Compound & Space group & System & Theory & Result \\
\hline
hexagonal Ca₃NiIn₃Ge₂ & P6̄2m, #189 & - & HSE06 & near-Fermi-level density of states (DOS, window half-width ≈ 0.2 eV) 0.200 states/eV per atom \\
tetragonal Hf₂Ni₂Au & P4/mbm, #127 & (100) slab, 10.4 Å film & LDA (VWN) & near-Fermi-level density of states (DOS, window half-width ≈ 0.2 eV) 0.618 states/eV per atom \\
rhombohedral CrSb₃S₈ & R3̄m, #166 & isolated sheet, 1 layer & r²SCAN & near-Fermi-level density of states (DOS, window half-width ≈ 0.2 eV) 0.282 states/eV per atom; degree of spin polarisation around E_F 2.50 %; maximum site-projected spin moment 2.562 μB \\
6R-CaSi₂ & R3̄m, #166 & - & mBEEF & near-Fermi-level density of states (DOS, window half-width ≈ 0.2 eV) 0.137 states/eV per atom \\
rhombohedral V₂GaC & R3m, #160 & - & r²SCAN & near-Fermi-level density of states (DOS, window half-width ≈ 0.2 eV) 0.520 states/eV per atom; average electron speed at the Fermi level 3.311 10⁵ m/s \\
trigonal CaZn₂Bi₂ & P3̄m1, #164 & - & vdW-DF3-opt2 & near-Fermi-level density of states (DOS, window half-width ≈ 0.2 eV) 0.077 states/eV per atom \\
tetragonal LuCo₂Ge₂ & I4/mmm, #139 & - & vdW-DF-cx & near-Fermi-level density of states (DOS, window half-width ≈ 0.2 eV) 0.633 states/eV per atom \\
orthorhombic V₅Si & Cmmm, #65 & (100) slab, 6.1 Å film & r²SCAN+D3(BJ) & near-Fermi-level density of states (DOS, window half-width ≈ 0.2 eV) 1.116 states/eV per atom \\
Cr2AlC & R-3m & (11-20) surface, 5.6 Å film & PBEsol & near-Fermi-level density of states (DOS, window half-width ≈ 0.2 eV) 0.927 states/eV per atom; degree of spin polarisation around E_F 29.54 %; maximum site-projected spin moment 1.965 μB \\
tetragonal Ca₂Ir₂In & P4/mbm, #127 & (100) slab, 10.3 Å film & PBEsol & near-Fermi-level density of states (DOS, window half-width ≈ 0.2 eV) 0.512 states/eV per atom \\
orthorhombic Fe₃Ni & Immm, #71 & (010) slab, 9.8 Å film & mBEEF & near-Fermi-level density of states (DOS, window half-width ≈ 0.2 eV) 0.751 states/eV per atom; degree of spin polarisation around E_F -59.68 %; maximum site-projected spin moment 2.928 μB \\
tetragonal BaZn₂InSn & P4/nmm, #129 & (100) slab, 7.0 Å film & r²SCAN+SOC & near-Fermi-level density of states (DOS, window half-width ≈ 0.2 eV) 0.459 states/eV per atom \\
orthorhombic Sc₂SbSe & Pnma, #62 & (100) slab, 6.8 Å film & PBEsol & near-Fermi-level density of states (DOS, window half-width ≈ 0.2 eV) 0.827 states/eV per atom \\
tetragonal Ti₂NbC₂N & I4mm, #107 & - & r²SCAN+rVV10 & near-Fermi-level density of states (DOS, window half-width ≈ 0.2 eV) 0.339 states/eV per atom \\
LaPtAuAl₂ & - & thin film exposing the (100) face, about 9 Å thick (on the ordered crystal's own axes) & HSEsol & near-Fermi-level density of states (DOS, window half-width ≈ 0.2 eV) 0.474 states/eV per atom \\
monoclinic La₂CuSi₂ & C2/m, #12 & (010) slab, 8.4 Å film & r²SCAN & near-Fermi-level density of states (DOS, window half-width ≈ 0.2 eV) 0.673 states/eV per atom \\
tetragonal Ni₂AuZn & I4̄m2, #119 & (100) slab, 3.7 Å film & BLYP & near-Fermi-level density of states (DOS, window half-width ≈ 0.2 eV) 0.965 states/eV per atom \\
In2CoNiSb2 & R3m & (11-20) surface, 8.7 Å film & vdW-DF-C09 & near-Fermi-level density of states (DOS, window half-width ≈ 0.2 eV) 0.656 states/eV per atom \\
orthorhombic ScNiGa₂ & Cmcm, #63 & (010) slab, 18.9 Å film & vdW-DF3-opt1 & near-Fermi-level density of states (DOS, window half-width ≈ 0.2 eV) 0.510 states/eV per atom \\
Sc₃In₂Se₆ & - & thin film exposing the (010) face, about 12 Å thick (on the ordered crystal's own axes) & r²SCAN & near-Fermi-level density of states (DOS, window half-width ≈ 0.2 eV) 0.228 states/eV per atom \\
monoclinic Sr₂Pd₂Ga & C2/c, #15 & - & r²SCAN & near-Fermi-level density of states (DOS, window half-width ≈ 0.2 eV) 0.299 states/eV per atom \\
monoclinic Ti₄TaRu & C2/m, #12 & (010) slab, 11.1 Å film & HSE06 & near-Fermi-level density of states (DOS, window half-width ≈ 0.2 eV) 0.731 states/eV per atom \\
monoclinic Hf₂TaSe₃Te₃ & Cm, #8 & - & TM & near-Fermi-level density of states (DOS, window half-width ≈ 0.2 eV) 0.388 states/eV per atom \\
HfTi3Cu2 & P4mm & - & HISS & near-Fermi-level density of states (DOS, window half-width ≈ 0.2 eV) 0.321 states/eV per atom \\